DFT results

When an Al interstitial in wurtzite aluminium nitride (No. 186) (charge +2, spin 1/2, about C3v symmetry, nucleus: N with 4 Al at 1.87 to 1.89 Å, 5.7 Å from the atom with the most spin, mean of 3 alike) is calculated with DD-PBE0 on HSE06 geometries (remark: this charge is never the stable one; rough, as it's sensitive to the k-mesh), the isotropic part of the nitrogen-14 hyperfine tensor is 4.02 MHz and the ¹⁴N anisotropic hyperfine constant b (A∥ = a + 2b) is 0.27 MHz.
We ran DFT-HSE06 on a vacancy of Ga next to a vacancy of N in wurtzite GaN (P63mc) (charge +1, spin 1/2, about C1 symmetry, nucleus: N with 3 Ga at 1.85 to 1.87 Å, 3.45 Å from the atom with the most spin, mean of 2 alike) and found that its isotropic part of the nitrogen-14 hyperfine tensor is 4.15 MHz, its ¹⁴N anisotropic hyperfine constant b (A∥ = a + 2b) is 1.62 MHz, its C$_{Q}$(¹⁴N) is -1.93 MHz, its quadrupole asymmetry parameter is 0.10, its net spin within the atom's Voronoi cell is 0.029 electrons and its s contribution to the site's PAW-sphere spin magnetisation is 0.002 electrons.
We ran DD-PBE0 on HSE06 geometries on the complex formed by a N-on-O antisite and a H interstitial in sinoite (disilicon dinitride oxide) (charge -1, spin 1/2, about Cs symmetry, nucleus: N with 3 Si at 1.71 to 1.76 Å, 1.76 Å from the atom with the most spin, mean of 2 alike) (remark: this charge is never the stable one) and found that its isotropic part of the nitrogen-14 hyperfine tensor is 30.5 MHz, its ¹⁴N anisotropic hyperfine constant b (A∥ = a + 2b) is 0.93 MHz, its C$_{Q}$(¹⁴N) is -2.21 MHz and its net spin within the atom's Voronoi cell is 0.043 electrons.
When interstitial C in β-Si3N4 (P63/m) (charge -1, spin 1/2, about Cs symmetry, nucleus: N with 3 Si at 1.69 to 1.78 Å, 2.48 Å from the atom with the most spin, mean of 2 alike) is calculated with DFT-HSE06, the isotropic part of the nitrogen-14 hyperfine tensor is 1.85 MHz, the ¹⁴N anisotropic hyperfine constant b (A∥ = a + 2b) is 2.03 MHz, the C$_{Q}$(¹⁴N) is -2.18 MHz, the quadrupole asymmetry parameter is 0.07, the net spin within the atom's Voronoi cell is 0.032 electrons and the s contribution to the site's PAW-sphere spin magnetisation is 0.001 electrons.